Computed values

compound & case & theory & remark & core-level O 1s binding-energy shift (relative to its element's mean in the defect-free film) [eV] \\
\hline
amorphous InGaZnO4 & O atom (of a hydroxyl; neighbours In at 2.23 Å (which has 5 O), In at 2.28 Å (6 O), In at 2.52 Å (6 O); H at 0.974 Å; 0.97 Å from the defect) at interstitial H (charge +1; as a hydroxyl; nearest metals In at 2.4 Å, In at 2.6 Å, Ga at 2.9 Å, In at 3.0 Å and Ga at 3.1 Å) & HSE06 ΔSCF on r²SCAN geometries & a learned potential made the glass; without the cell's charged background, about 0.2 eV higher per unit of positive charge & 1.46 \\